Computed values

At the HSE06 level, N on C's site next to a vacancy of C in 4H-SiC (space group P63mc) (on the hexagonal site of C and the quasi-cubic site of C, net spin 1 μB at charge +2 and 0 μB at charge +1) (remark: the pair isn't bound at some charges; such values missed their lab check) shows an emission width at 0 K (hole capture at charge +1) of 0.40 eV.
According to DD-r2SCAN, a Ca_Sn center in rutile SnO2 (space group P42/mnm) (spin magnetic moments of 2 and 1 μB in charge states 0 and -1, respectively) (remark: such values missed their lab check) has an emission width at 0 K (electron capture at charge 0) of 0.54 eV.
According to HSE06, the Se_Si–Ga_Si center in Si (spin magnetic moments of 0 and 1 μB in charge states +1 and 0, respectively) (remark: such values missed their lab check) has an emission width at 0 K (electron capture at charge +1) of 0.06 eV and an emission width at 0 K (hole capture at charge 0) of 0.07 eV.
At the DD-r2SCAN level, C on O's site in wurtzite ZnO (space group P63mc) (net spin 2 μB at charge 0 and 1 μB at charge -1) (remark: such values missed their lab check) shows an emission width at 0 K (hole capture at charge -1) of 0.39 eV.